Simulation summary

underdense amorphous InGaZnO4 of density 4.75 g/cm³, In atom (with a share of the trapped electrons; neighbours O at 2.14, 2.16 and 2.19 Å; nearest metal Zn at 2.57 Å; 2.28 Å from the defect) at an O vacancy (charge 0; the missing O was bonded to 1 In, 1 Ga and 2 Zn; nearest metals Zn at 2.1 Å, Ga at 2.2 Å, In at 2.3 Å, Zn at 2.4 Å and Zn at 3.0 Å) / LAK ΔSCF on r²SCAN geometries (remark: not checked against measurements; a learned potential made the glass) / XPS chemical shift ΔEb of the In 3d level relative to its mean in the defect-free film -0.57 eV
amorphous In2O3, In atom (with a share of the trapped electrons; neighbours O at 2.16, 2.17, 2.26 and 2.28 Å; nearest metal In at 2.93 Å; 3.53 Å from the defect) at interstitial H (charge -1; as a hydroxyl; nearest metals In at 2.6 Å, In at 2.7 Å, In at 3.0 Å, In at 3.2 Å and In at 3.2 Å) / r²SCAN ΔSCF (remark: not checked against measurements; a learned potential made the glass; it may ionize in a larger cell; metals trap two of the electrons, and in HSE06 such forms are almost never as stable as charge +1; includes a lasting rearrangement of the glass; without the cell's charged background, about 0.2 eV higher per unit of positive charge) / XPS chemical shift ΔEb of the In 3d level relative to its mean in the defect-free film -0.22 eV